In the lab, HgTe (F-43m) shows a Poisson's ratio of 0.35 (290 K, Hill average from single-crystal stiffnesses), a longitudinal speed of sound of 2.76 km/s (298 K) and a Debye temperature of 141.5 K. According to PBEsol, B1 mercury telluride (rock-salt (B1) input geometry) has a Poisson's ratio from the Hill-averaged bulk and shear moduli of 0.352, a polycrystalline longitudinal sound velocity of 2.921 km s⁻¹, a speed of sound (shear waves, polycrystal) of 1.397 km s⁻¹ and a θ_D from elastic constants of 155.6 K.